alpha-Al₂O₃, Si–vacancy complex (Si_Al–V_O), charge -2, spin 1/2, about C1 symmetry, nucleus: Al with 5 O at 1.88 to 2.06 Å, 2.29 Å from the atom with the most spin
functional: DD-PBE0 on HSE06 geometries
remark: the isotropic part lacks core polarization
²⁷Al Fermi contact coupling A_iso: 21.5 MHz
²⁷Al dipolar hyperfine coupling b (A_∥ = a_iso + 2b): 3.70 MHz